Ir5Pt (P4/mmm), (110) surface, 5.8 Å film by r2SCAN+SOC => calculated band-gap energy 0.00 eV
BaIrO3 (P63mc), (10-10) surface, 19.8 Å film by HSEsol => calculated band-gap energy 0.00 eV; vs experimental value: bulk BaIrO3 (9R, C2/m): optical gap = 0.15 eV (single crystal, approximate, gap opening below the 180 K magnetic transition)
Ta₂Re₂W₃ (Cm, #8) by BEEF-vdW => calculated band-gap energy 0.00 eV
RbAlS₂(110) surface (Ama2, #40), 10.5 Å thin film by hybrid DFT (HSE06) => calculated band-gap energy 3.61 eV
BaSr (Fd-3m), (110) surface, 10.1 Å film by DFT (PBEsol) => calculated band-gap energy 0.00 eV
LaTaGe(100) surface (P4/nmm, #129), 10.1 Å thin film by HSEsol => calculated band-gap energy 0.00 eV
Mn₅FeNi₄ (P4/m, #83) by PBEsol+DMFT => calculated band-gap energy 0.00 eV
Ba₂SiGeN₄ (I-4, #82) by hybrid DFT (HSE06) => calculated band-gap energy 3.57 eV
TiWO4 (Pnc2) by hybrid DFT (HSE06) => calculated band-gap energy 0.00 eV
YScGa (P4/nmm, #129) by hybrid DFT (HSE06) => calculated band-gap energy 0.00 eV
NbSi (P213), (001) surface, 5.0 Å film by hybrid DFT (HSE06) => calculated band-gap energy 0.00 eV
La₂Au₃AgAl₄ (P-4m2, #115) by HSEsol => calculated band-gap energy 0.00 eV
Co₃Ga₂Al (P4/mmm, #123) by hybrid DFT (HSE06) => calculated band-gap energy 0.00 eV
Sc4HfN4 (R-3m), (10-11) surface, 8.2 Å film by hybrid DFT (HSE06) => calculated band-gap energy 0.00 eV
Ag₂Al (P2₁/m, #11) by r2SCAN+SOC => calculated band-gap energy 0.00 eV
Pb5S3Te2 (R-3m), (010) surface, 4.3 Å film by DFT (r2SCAN) => calculated band-gap energy 1.65 eV